DFT results

- Rb₄ZrTiAs₄ in I222, #23: PET-OMat-S (machine-learned potential) (remark: without LO-TO splitting) highest zone-center phonon 318 cm-1
- Sr₂ZrTiO₆ in P2₁/c, #14: rigid-ion Morse (force field) (remark: without LO-TO splitting) highest zone-center phonon 912 cm-1
- LaCuGe in P6̄m2, #187, under biaxial strain of +1.5% in the (0001) plane, other dimensions fixed: DFT (r2SCAN) (remark: without LO-TO splitting) highest zone-center phonon 196 cm-1
- Pb₈S₃Se₄Te in P4/mmm, #123: PET-OMat-S (machine-learned potential) (remark: without LO-TO splitting) highest zone-center phonon 199 cm-1
- CdHg₂Zn₂S₅ in R3m, #160: SevenNet-l3i5 (machine-learned potential) (remark: without LO-TO splitting) highest zone-center phonon 308 cm-1
- Mg₂CaBN₃ in P6₃/mmc, #194: DFT (r2SCAN) (remark: without LO-TO splitting) highest zone-center phonon 1781 cm-1
- Ta₆C in P3̄1m, #162: DFT-PBEsol (remark: without LO-TO splitting) highest zone-center phonon 722 cm-1
- KMg4PAs2 in P4/mmm: hybrid DFT (HSE06) (remark: without LO-TO splitting) highest zone-center phonon 328 cm-1
- MgPd2Ag in F-43m: optB88-vdW (remark: without LO-TO splitting) highest zone-center phonon 249 cm-1
- Fe₃In₂Si₄ in Cmcm, #63: DFT-PBEsol (remark: without LO-TO splitting) highest zone-center phonon 441 cm-1
- MgCd₃Se₃Te in P3m1, #156: DFT-PBEsol (remark: without LO-TO splitting) highest zone-center phonon 281 cm-1
- In₄BSb₅ in R3̄m, #166: PET-MAD-S 1.6 (machine-learned potential) (remark: without LO-TO splitting) highest zone-center phonon 192 cm-1
- YTa₃O₉ in Pnma, #62: DFT-PBEsol (remark: without LO-TO splitting) highest zone-center phonon 893 cm-1
- Pb₂SnHgTe₄ in R3̄m, #166: SevenNet-0 (machine-learned potential) (remark: without LO-TO splitting) highest zone-center phonon 134 cm-1
- Ti₃Si₄Ge₂ in C2, #5: PET-OMAD-S (machine-learned potential) (remark: without LO-TO splitting) highest zone-center phonon 368 cm-1
- PdAu5Ga2Bi2 in P3m1: PET-OMat-S (machine-learned potential) (remark: doubtful: it relaxed to a cell whose proportions differ from the given one's by over 8%; without LO-TO splitting) highest zone-center phonon 171 cm-1
- HfOs₄Zn₂Ge in P4/mmm, #123: DFT-PBEsol (remark: without LO-TO splitting) highest zone-center phonon 259 cm-1
- Sc₃SbO₃ in C2/m, #12: SevenNet-l3i5 (machine-learned potential) (remark: without LO-TO splitting) highest zone-center phonon 477 cm-1
- TaSi6CGe6 in R3m: MACE-MPA-0 (machine-learned potential) (remark: without LO-TO splitting) highest zone-center phonon 587 cm-1
- Ca₂RuBiO₆ in Fm3̄m, #225: MACE-MPA-0 (machine-learned potential) (remark: without LO-TO splitting) highest zone-center phonon 676 cm-1
- Co₆PdRu in Pmm2, #25: PET-OMat-S (machine-learned potential) (remark: without LO-TO splitting) highest zone-center phonon 286 cm-1
- ZrPt₂Ni in I4/mmm, #139: HISS (remark: without LO-TO splitting) highest zone-center phonon 203 cm-1
- LiNbPtZn in F4̄3m, #216: N12 (remark: without LO-TO splitting) highest zone-center phonon 416 cm-1
- TaZr₂Ru₄Ge₂Si₂ in Immm, #71: DFT-PBEsol (remark: without LO-TO splitting) highest zone-center phonon 447 cm-1